First-principles data

| crystal | symmetry | system | method | remark | result |
|---|---|---|---|---|---|
| C | Fd-3m | Al on C's site next to a vacancy of C, charge -1, spin 1, about D3d symmetry, nucleus: C with 4 C at 1.53 to 1.55 Å, 2.45 Å from the atom with the most spin, mean of 12 alike | DD-PBE0 on HSE06 geometries | - | A_iso(¹³C) 4.79 MHz; b(¹³C) (where A∥ = a + 2b) 1.27 MHz; local spin population from Voronoi analysis 0.017 electrons |
| I-adsorbed Si(100) (θ = 5.1 I/nm², clean starting surface: p(2×2), buckled dimers) | - | removal of one surface atom as SiI(g), surface unit cell of 1.18 nm² | HSE06//r2SCAN+rVV10 | not checked against measurements; an upper bound | lowest removal energy found among the sites, with any ligands supplied by the surface 5.47 eV |